Simulation summary

Calculations on an intermediate species in the gas-phase formation of Hf(SiClF<sub>2</sub>)Cl<sub>3</sub> from HfCl<sub>4</sub> and SiF<sub>2</sub> via insertion (singlet, with both the reactant and the product bonds) with ωB97X-D3(BJ) yield a distance between the Hf and Cl atoms whose bond is broken in the reaction of 2.63 angstrom, a MBO(Hf–Cl) for the bond broken during the reaction of 0.45, a distance between the Hf and Si atoms that become bonded in the reaction of 3.01 angstrom, a Mayer bond order of the Hf–Si bond formed in the reaction of 0.04, a distance between the Si and Cl atoms that become bonded in the reaction of 2.28 angstrom and a Mayer bond order of the Si–Cl bond formed in the reaction of 0.79.
Calculations on the product complex of the gas-phase reaction HfCpCl3 + Si(NH2)4 → Hf(NH2)CpCl2 + SiCl(NH2)3 (singlet; second reactant: a molecular model of an amino group; surface modeled: silicon nitride) with ωB97X-D3(BJ) yield a distance between the Hf and Cl atoms whose bond is broken in the reaction of 4.39 angstrom, a MBO(Hf–Cl) for the bond broken during the reaction of 0.00, a distance between the Si and N atoms whose bond is broken in the reaction of 1.87 angstrom, a MBO(Si–N) for the bond broken during the reaction of 0.91, a distance between the Hf and N atoms that become bonded in the reaction of 2.32 angstrom and a Mayer bond order of the Hf–N bond formed in the reaction of 0.52.
With ωB97X-D3(BJ), we obtain for the transition state of the gas-phase reaction HfCp2Cl2 + Si(OH)(NH2)3 → Hf(OSi(NH2)3)Cp2Cl + HCl (singlet path; second reactant: a molecular model of a silanol on nitride; surface modeled: silicon nitride) an interatomic distance R(Hf-Cl) of the cleaving bond of 3.38 angstrom, a Mayer bond order of the breaking Hf–Cl bond of 0.36, an interatomic distance R(H-O) of the cleaving bond of 1.06 angstrom, a Mayer bond order of the breaking H–O bond of 0.62, a Hf-O distance (forming bond) of 2.12 angstrom and a Mayer bond index for the forming Hf-O bond of 0.58.
Calculations on the gas-phase reaction HfCl4 + Si(OH)(OSiH3)3 → Hf(OSi(OSiH3)3)Cl3 + HCl (second reactant: a molecular model of a lone silanol; surface modeled: silica) with ωB97X-D3(BJ) yield a R_Hf–Cl (reacting bond in reactant 1) of 2.31 angstrom, a first-reactant Mayer bond order for the Hf–Cl bond that undergoes reaction of 1.17, a q(Hf) (Hirshfeld, reactant 1) of 0.66 e, a H–O bond length (reacting bond, second reactant) of 0.96 angstrom and a Mayer bond order in reactant 2 of the H–O bond involved in the reaction of 0.93.